Calculated properties

Crystal & Space group & System & Functional & Surface energy [J/m²] \\
\hline
MgSiO3 & C2/m & (100) surface, 10.4 Å film & MACE-MPA-0 (machine-learned potential) & 0.86 \\
(10-10)-oriented beta-KBiS2 surface & - & d_slab = 7.2 Å & r2SCAN & 0.52 \\